compound & case & theory & remark & result \\
\hline
Ge(100)-(2×1) fully covered by OH–Ge–Ge–H dimers, all oriented the same way within the row & etch step (*Ge)2(*GeH)Ge(OH) + H2O(g) → (*Ge)(*GeH)Ge(OH)2 + *GeH (H2O breaking the Ge-Ge back bond), Ge with initial-state bonds to O at 1.80 Å and to Ge at 2.44, 2.45 and 2.52 Å, 2.45 Å bond cleaving, in a 1.28 nm² cell & HSE06-D3(BJ)//r2SCAN+rVV10 & its k-points omit Γ, so the gap may be too wide & computed gap of the thin slab with its surface states (before the step) 1.77 eV; highest occupied level of the slab (before the step, relative to vacuum) -5.31 eV; lowest unoccupied level of the slab (before the step, relative to vacuum) -3.54 eV; computed gap of the thin slab with its surface states (at the transition state) 1.64 eV; computed gap of the thin slab with its surface states (with the products adsorbed) 1.77 eV \\
β-phase Si$_{3}$N$_{4}$(0001) at coverages of 6.0 NH$_{2}$ nm⁻² and 6.0 NH nm⁻² & reaction N-Zr(NH2)(NMe2)2* + NH3 → N-Zr(NH2)2(NMe2)* + HNMe2 (co-reactant's ligand exchange; following N-H* + Zr(NMe2)4 → N-Zr(NMe2)3* + HNMe2 and then N-Zr(NMe2)3* + NH3 → N-Zr(NH2)(NMe2)2* + HNMe2; the grafted Zr is bonded to one NH and one NH2 of the surface), 1.50 nm² surface cell & HSE06-D3(BJ)//r2SCAN+rVV10 & - & computed gap of the thin slab with its surface states (before the step) 4.07 eV; highest occupied level of the slab (before the step, relative to vacuum) -5.15 eV; lowest unoccupied level of the slab (before the step, relative to vacuum) -1.08 eV; computed gap of the thin slab with its surface states (at the transition state) 3.96 eV; computed gap of the thin slab with its surface states (after the step, with any gaseous product gone) 4.08 eV; highest occupied level of the slab (after the step, with any gaseous product gone, relative to vacuum) -4.95 eV \\